{"compound": "SbSc₅Se₄", "space_group": "C2/m, #12", "system": "S(Se) center (site 1 of 2), 1/12 substitution", "method": "HSE06 hybrid DFT", "substitutional energy [eV]": -0.52}
{"compound": "Mo₃Si₃Ti₂", "space_group": "C2/c, #15", "system": "Ag(Ti) center, 1/8 substitution", "method": "HSE06 hybrid DFT", "remark": "doubtful: it includes the strain energy of another functional's geometry", "substitutional energy [eV]": 2.99}
{"compound": "Tl2PdCl3Br", "space_group": "Amm2", "system": "Zn substituting for Tl, 1 in 8", "method": "r2SCAN+rVV10", "substitutional energy [eV]": 1.45}
{"compound": "SiTe", "space_group": "P3̄m1, #164", "system": "I(Te) center (site 3 of 3), 1/24 substitution", "method": "r2SCAN+rVV10", "substitutional energy [eV]": 0.36}
{"compound": "Co₃Ni₄Pd", "space_group": "Pmm2, #25", "system": "Mn(Co) center (next to 6 Co, 2 Ni and 4 Pd), 1/12 substitution", "method": "DFT (PBEsol)", "substitutional energy [eV]": 0.05}
{"compound": "Fe₂Hf₃Ni", "space_group": "P4/mmm, #123", "system": "Pt(Ni) center, 1/4 substitution", "method": "DFT (PBEsol)", "substitutional energy [eV]": -1.03}
{"compound": "Pd2AuZn", "space_group": "P4/mmm", "system": "Cu substituting for Au, 1 in 8", "method": "SG4", "substitutional energy [eV]": 0.15}
{"compound": "WMo2VTe8", "space_group": "P-6m2", "system": "Sb substituting for W, 1 in 4", "method": "rVV10", "remark": "doubtful", "substitutional energy [eV]": 2.07}
{"compound": "CdS₃SeZn₃", "space_group": "P3m1, #156", "system": "Ga(Cd) center (next to 4 S), 1/8 substitution", "method": "HSE06 hybrid DFT", "remark": "doubtful: it includes the strain energy of another functional's geometry", "substitutional energy [eV]": 1.26}
{"compound": "Al₆Fe", "space_group": "Cmcm, #63", "system": "Sn(Fe) center, 1/4 substitution", "method": "r2SCAN+rVV10", "substitutional energy [eV]": 3.84}
{"compound": "CaGe2O5", "space_group": "Pbam", "system": "Cd substituting for Ge (5-fold site), 1 in 8", "method": "DFT (PBEsol)", "substitutional energy [eV]": 5.10}
{"compound": "PRuS", "space_group": "P2₁/c, #14", "system": "Te(S) center, 1/12 substitution", "method": "DFT (PBEsol)", "substitutional energy [eV]": 1.79}